First-principles data

Task: estimate the r²SCAN+rVV10 result for the reaction Zr-O + HBr → Zr-Br + H-O of one molecule with one Zr-O bond in a-ZrO$_2$ (one typical reaction site, bond length 2.38 Å, first shell of the attacked Zr: 6 O, of the leaving O: 4 Zr at 86°, 92° and 92° to the bond) (remark: this method missed its lab check on reaction energies; a learned potential made the glass; other bonds change too; the search is unsure in glasses with a metal; the molecule falls apart with no barrier).
Answer: energy of reaction from the separated gas molecule and glass, negative when energetically favored 1.85 eV